Computed values

Formula	System	Method	Remark	Result
gas-phase reaction [MoCl5]2 → 2 MoCl5	-	ωB97M(2)//PBE0-D3(BJ)	not checked against measurements; a ground state's spin is unsure	dissociation enthalpy at 298 K 73.9 kJ/mol
the gas-phase reaction Mo3F15 → 3 MoF5	-	r²SCAN-D4//PBE0-D3(BJ)	not checked against measurements; a ground state's spin is unsure	dissociation enthalpy at 298 K 235.9 kJ/mol
gas-phase reaction [Ti(SH)4]2 → 2 Ti(SH)4	-	CCSD(T)//PBE0-D3(BJ)	not checked against measurements	dissociation enthalpy at 298 K 98.3 kJ/mol
the gas-phase reaction [AlCl2(OiPr)]2 → 2 AlCl2(OiPr)	-	PBE0-D3(BJ)	not checked against measurements	dissociation enthalpy at 298 K 307.7 kJ/mol; reaction entropy at 298 K and 1 bar 220 J/(mol K)
gas-phase reaction [Mo(OiPr)4]2 → 2 Mo(OiPr)4	-	ωB97M(2)//PBE0-D3(BJ)	not checked against measurements; a ground state's spin is unsure	dissociation enthalpy at 298 K 205.0 kJ/mol
gas-phase reaction [BeMe2]2 → 2 BeMe2	-	PBE0-D3(BJ)	not checked against measurements	dissociation enthalpy at 298 K 83.3 kJ/mol; reaction entropy at 298 K and 1 bar 155 J/(mol K)
gas-phase reaction Cu4I4 → 4 CuI	-	r²SCAN-D4//PBE0-D3(BJ)	not checked against measurements	dissociation enthalpy at 298 K 775.9 kJ/mol
gas-phase reaction [ZnCl(OMe)]2 → 2 ZnCl(OMe)	-	ωB97M-V//PBE0-D3(BJ)	not checked against measurements	dissociation enthalpy at 298 K 188.0 kJ/mol; Gibbs energy of reaction at 298 K and 1 bar 137 kJ/mol; Gibbs energy of reaction at 500 K and 1 bar 100 kJ/mol; Gibbs energy of reaction at 700 K and 1 bar 62 kJ/mol
gas-phase reaction [Zn(NMe2)2]2 → 2 Zn(NMe2)2	-	ωB97M(2)//PBE0-D3(BJ)	not checked against measurements	dissociation enthalpy at 298 K 158.4 kJ/mol
gas-phase reaction [GaH2(OtBu)]2 → 2 GaH2(OtBu)	-	CCSD(T)//PBE0-D3(BJ)	not checked against measurements	dissociation enthalpy at 298 K 203.5 kJ/mol
gas-phase reaction [CuH]2 → 2 CuH	-	PBE0-D3(BJ)	not checked against measurements	dissociation enthalpy at 298 K 124.7 kJ/mol; reaction entropy at 298 K and 1 bar 111 J/(mol K)
gas-phase reaction [Ga(OH)3]2 → 2 Ga(OH)3	-	CCSD(T)//PBE0-D3(BJ)	not checked against measurements	dissociation enthalpy at 298 K 182.8 kJ/mol
the gas-phase reaction Mn2(CO)10 → 2 Mn(CO)5	-	r²SCAN-D4//PBE0-D3(BJ)	not checked against measurements; the dimer is a loose pair	dissociation enthalpy at 298 K 158.8 kJ/mol
gas-phase reaction [MgEt2]2 → 2 MgEt2	-	ωB97M-V//PBE0-D3(BJ)	not checked against measurements	dissociation enthalpy at 298 K 108.9 kJ/mol; Gibbs energy of reaction at 298 K and 1 bar 55 kJ/mol; Gibbs energy of reaction at 500 K and 1 bar 16 kJ/mol; Gibbs energy of reaction at 700 K and 1 bar -22 kJ/mol
gas-phase reaction [LaCl3]2 → 2 LaCl3	-	r²SCAN-D4//PBE0-D3(BJ)	not checked against measurements	dissociation enthalpy at 298 K 184.0 kJ/mol
gas-phase reaction [AlH2(SH)]2 → 2 AlH2(SH)	-	ωB97M-V//PBE0-D3(BJ)	not checked against measurements	dissociation enthalpy at 298 K 154.6 kJ/mol; Gibbs energy of reaction at 298 K and 1 bar 100 kJ/mol; Gibbs energy of reaction at 500 K and 1 bar 63 kJ/mol; Gibbs energy of reaction at 700 K and 1 bar 27 kJ/mol
gas-phase reaction [Al(SH)3]2 → 2 Al(SH)3	-	r²SCAN-D4//PBE0-D3(BJ)	not checked against measurements	dissociation enthalpy at 298 K 140.6 kJ/mol
gas-phase reaction Ta2Cl10 → 2 TaCl5	-	CCSD(T)//PBE0-D3(BJ)	not checked against measurements	dissociation enthalpy at 298 K 67.8 kJ/mol
the gas-phase reaction Sc2(N(CH3)2)6 → 2 Sc(N(CH3)2)3	-	r²SCAN-D4//PBE0-D3(BJ)	not checked against measurements	dissociation enthalpy at 298 K 240.5 kJ/mol
the gas-phase reaction Cu2(Me-amd)2 → 2 Cu(Me-amd)	Me-amd: N,N'-dimethylacetamidinate	rev-vdW-DF2//PBE0-D3(BJ)	not checked against measurements	dissociation enthalpy at 298 K 424.2 kJ/mol
the gas-phase reaction [Ti(OiPr)4]2 → 2 Ti(OiPr)4	-	ωB97M(2)//PBE0-D3(BJ)	not checked against measurements	dissociation enthalpy at 298 K 99.6 kJ/mol
gas-phase reaction [Li(OMe)]2 → 2 Li(OMe)	-	ωB97M-V//PBE0-D3(BJ)	not checked against measurements	dissociation enthalpy at 298 K 234.1 kJ/mol; Gibbs energy of reaction at 298 K and 1 bar 196 kJ/mol; Gibbs energy of reaction at 500 K and 1 bar 168 kJ/mol; Gibbs energy of reaction at 700 K and 1 bar 140 kJ/mol
gas-phase reaction [Mo(NMe2)4]2 → 2 Mo(NMe2)4	-	r²SCAN-D4//PBE0-D3(BJ)	not checked against measurements; the dimer is a loose pair	dissociation enthalpy at 298 K 19.2 kJ/mol
gas-phase reaction [Sn(OiPr)2]2 → 2 Sn(OiPr)2	-	ωB97M-V//PBE0-D3(BJ)	not checked against measurements	dissociation enthalpy at 298 K 178.5 kJ/mol; Gibbs energy of reaction at 298 K and 1 bar 108 kJ/mol; Gibbs energy of reaction at 500 K and 1 bar 60 kJ/mol; Gibbs energy of reaction at 700 K and 1 bar 14 kJ/mol
gas-phase reaction [In(OMe)]2 → 2 In(OMe)	-	PBE0-D3(BJ)	not checked against measurements	dissociation enthalpy at 298 K 149.4 kJ/mol; reaction entropy at 298 K and 1 bar 170 J/(mol K)
gas-phase reaction [Al(OiPr)3]2 → 2 Al(OiPr)3	-	ωB97M-V//PBE0-D3(BJ)	not checked against measurements	dissociation enthalpy at 298 K 290.8 kJ/mol; Gibbs energy of reaction at 298 K and 1 bar 227 kJ/mol; Gibbs energy of reaction at 500 K and 1 bar 183 kJ/mol; Gibbs energy of reaction at 700 K and 1 bar 141 kJ/mol
gas-phase reaction [RhCl(cod)]2 → 2 RhCl(cod)	cod: 1,5-cyclooctadiene	ωB97M(2)//PBE0-D3(BJ)	not checked against measurements	dissociation enthalpy at 298 K 258.4 kJ/mol
gas-phase reaction [GeI2]2 → 2 GeI2	-	ωB97M(2)//PBE0-D3(BJ)	not checked against measurements	dissociation enthalpy at 298 K 89.8 kJ/mol
gas-phase reaction Ti2Cl8 → 2 TiCl4	-	optB88-vdW//PBE0-D3(BJ)	not checked against measurements	dissociation enthalpy at 298 K 10.0 kJ/mol
gas-phase reaction [BMe2(OiPr)]2 → 2 BMe2(OiPr)	-	PBE0-D3(BJ)	not checked against measurements; the dimer is a loose pair	dissociation enthalpy at 298 K 17.7 kJ/mol; reaction entropy at 298 K and 1 bar 180 J/(mol K)
gas-phase reaction [TiI4]2 → 2 TiI4	-	CCSD(T)//PBE0-D3(BJ)	not checked against measurements; the dimer is a loose pair	dissociation enthalpy at 298 K 24.2 kJ/mol
the gas-phase reaction [NbBr5]2 → 2 NbBr5	-	PBE0-D3(BJ)	not checked against measurements	dissociation enthalpy at 298 K 55.1 kJ/mol; reaction entropy at 298 K and 1 bar 194 J/(mol K)